Calculations on ZrNbO<sub>4</sub> (space group R-3m) with DFT (r2SCAN) yield a mean density of states in a window of roughly ±0.2 eV centred on E<sub>F</sub> of 1.052 states/eV per atom.
With hybrid DFT (HSE06), we obtain for niobium diboride (NbB<sub>2</sub>) (space group R-3m) (in the MoB<sub>2</sub> lattice) a mean density of states in a window of roughly ±0.2 eV centred on E<sub>F</sub> of 0.088 states/eV per atom.
Calculations on RuZn (space group P4/mmm) (on the lattice of FeZn) with DFT-PBEsol yield a mean density of states in a window of roughly ±0.2 eV centred on E<sub>F</sub> of 1.220 states/eV per atom and a mean Fermi velocity ⟨v<sub>F</sub>⟩ of 4.357 10⁵ m/s.
With DFT (LDA), we obtain for ScFeC<sub>2</sub> (space group Amm2) a mean density of states in a window of roughly ±0.2 eV centred on E<sub>F</sub> of 0.614 states/eV per atom, a mean Fermi velocity ⟨v<sub>F</sub>⟩ of 2.292 10⁵ m/s, a spin polarization near E<sub>F</sub> of -19.46 %, a maximum spin magnetic moment on a single atom of 0.578 Bohr magnetons and an orbital contribution to the magnetic moment of the most magnetic element of 0.019 Bohr magnetons.
With DFT (LDA), we obtain for Ca<sub>3</sub>ZnO (space group Pm-3m) a mean density of states in a window of roughly ±0.2 eV centred on E<sub>F</sub> of 0.694 states/eV per atom and an elastic stiffness constant C<sub>44</sub> of 41.51 GPa.
Calculations on LaRuAuGa2 (space group P4/nmm) with DFT (r2SCAN) yield a mean density of states in a window of roughly ±0.2 eV centred on E<sub>F</sub> of 0.707 states/eV per atom.
Calculations on Cr<sub>2</sub>Nb<sub>2</sub>C<sub>3</sub> (space group C2/m) with LDA (VWN) yield a mean density of states in a window of roughly ±0.2 eV centred on E<sub>F</sub> of 0.535 states/eV per atom.
Calculations on Zr<sub>4</sub>N<sub>3</sub> (space group R3m) (biaxial ε<sub>∥</sub> = +0.8%, (0001) plane) with DFT (LDA) (remark: doubtful: the average over energy may be far from the value at the Fermi level itself, and can even change the other way) yield a mean density of states in a window of roughly ±0.2 eV centred on E<sub>F</sub> of 0.659 states/eV per atom.
Calculations on W<sub>5</sub>Cu (space group P4/mmm) with r2SCAN+rVV10 yield a mean density of states in a window of roughly ±0.2 eV centred on E<sub>F</sub> of 0.525 states/eV per atom.
With hybrid DFT (HSE06), we obtain for Nb<sub>2</sub>Mo<sub>5</sub> (space group C2/m) ((001) biaxial strain, ε<sub>∥</sub> = +3%, ε<sub>⊥</sub> = 0) a mean density of states in a window of roughly ±0.2 eV centred on E<sub>F</sub> of 0.431 states/eV per atom, a strain energy of 50.92 meV atom⁻¹ and a mean in-plane normal stress in the tension-positive convention of 15.81 GPa.
Calculations on TiIr<sub>5</sub> (space group F-43m) with hybrid DFT (HSE06) yield a mean density of states in a window of roughly ±0.2 eV centred on E<sub>F</sub> of 0.804 states/eV per atom.
Calculations on Sr2IrRhZn4 (space group Amm2) with vdW-DF3-opt2 yield a mean density of states in a window of roughly ±0.2 eV centred on E<sub>F</sub> of 0.518 states/eV per atom.